Calculated properties

## SnGe7 (space group Pmm2)
LAK results
remark: doubtful: it includes the strain energy of another functional's geometry
formation enthalpy: 0.09 eV/atom

## ordered YSc0.5In0.5N2 (space group I-4m2)
PET-MAD-S 1.6+D3(BJ) (machine-learned potential) results
formation enthalpy: -1.58 eV/atom

## 18R-ZnS
PBEsol results
formation enthalpy: -0.82 eV/atom
measured: ZnS (phase not stated): formation enthalpy = -206 kJ/mol (298 K)

## AuZnGa (space group F-43m)
MACE-MPA-0 (machine-learned potential) results
formation enthalpy: -0.21 eV/atom

## Bi2Se3, sheet
PBE results
formation enthalpy: -0.39 eV/atom

## Ni2Cu3Al3 (space group P4mm)
WC results
remark: doubtful: it includes the strain energy of another functional's geometry
formation enthalpy: -0.22 eV/atom

## Nb2Si2CGe3 (space group Cmm2)
LDA results
formation enthalpy: 0.23 eV/atom

## Pb7S4Se3 (space group R-3m), R-3m atomic arrangement with 29% mixed pairs
PET-OMat-S (machine-learned potential) results
formation enthalpy: -0.56 eV/atom